Compound, Symmetry, Case, Theory, Remark, Substitution energy [eV]
Ni4Ti3, R-3, "point defect Fe_Ni (8-fold site), 1/16 substitution", DFT-LDA, doubtful: it includes the strain energy of another functional's geometry, -0.15